DFT results

1. orthorhombic Ag₃SbS₄ (space group Pmn2₁): r2SCAN magnetic moment 0.00 μB per atom
2. orthorhombic MgCoB₄ (space group Pbam): PBEsol phonon-limited resistivity at 300 K along the best direction 22.90 μΩ cm, ratio of the highest to the lowest resistivity by direction 1.90, phonon-limited resistivity at 77 K by Ziman's formula 0.94 μΩ cm, rise of the phonon-limited resistivity with temperature at 300 K 0.560 % per K, Drude lifetime of the electrons at 300 K 33.4 fs, plasma energy in PBEsol 2.21 eV
3. BeSe (space group P63mc): r2SCAN+rVV10 volume 17.1 Å³ per atom
4. tetragonal Ho₈Th (space group I4/mmm): r2SCAN spread of the superconducting gap over the Fermi surface in r2SCAN 34 %, coherence length without defects in r2SCAN 45 nm, London penetration depth without defects in r2SCAN 91 nm, product of λ and the phonons' mean square energy 68 meV², logarithmic mean energy of the phonons that couple in r2SCAN 8.0 meV
5. monoclinic Y₂PaRu₂ (space group C2/c): r2SCAN magnetic moment 0.00 μB per atom
6. triclinic Cu₂CdP₈ (space group P-1): r2SCAN+rVV10 bulk modulus 79 GPa
7. monoclinic K₁₁Bi₅O₁₁ (space group Cm): r2SCAN+rVV10 calculated band gap 0.55 eV
8. RbTlIn2TeSe3 (space group C2): r2SCAN+rVV10 bulk modulus 26 GPa